Simulation summary

Q: What does DFT-r2SCAN give for ordered CoGa₀.₇₅Al₀.₂₅ (space group P4/mmm, #123)?
A: The incompressibility is 202 GPa.

Q: What does DFT-r2SCAN give for ZrY₂P₃(100) (space group I4/mmm, #139) (3.9 Å thick film)?
A: The nearest-neighbor distance averaged over all atoms is 2.603 Å, the height difference between the highest and lowest nuclei in the film is 2.778 Å and the shortest interatomic distance d_min is 2.503 Å.

Q: What does DFT-r2SCAN give for ordered In₀.₂₅Al₀.₇₅P₀.₇₅Sb₀.₂₅ (space group Cm, #8)?
A: The lattice parameter a is 7.021 Å, the cell length b is 4.058 Å, the c is 13.40 Å, the ρ is 3.571 g cm⁻³, the nearest-neighbor distance averaged over all atoms is 2.435 Å and the mean nearest-neighbour (NN) distance of aluminum for a coordination number of 4 is 2.485 Å.

Q: What does DFT-r2SCAN give for CrHf₂Si₂ (space group P4/mbm, #127)?
A: The DOS within ~0.4 eV of EF is 0.451 states/eV per atom.